First-principles data

| Compound | Case | Method | Remark | Minimum H-Hf bond distance at the defect site [Å] | net integrated spin magnetization [Bohr magnetons] |
|---|---|---|---|---|---|
| ferroelectric orthorhombic hafnium(IV) oxide | O vacancy defect neighboring H at an interstitial site, charge state +1, 3-fold coordinated O site, C1 symmetry | r2SCAN | the H fills the vacancy | 2.100 | 0 |